First-principles data

InAlGa2P4 in Amm2, #38, constrained to the InAlGa2As4 lattice
functional: r2SCAN meta-GGA
remark: without LO-TO splitting
highest Γ-point phonon frequency: 357 cm⁻¹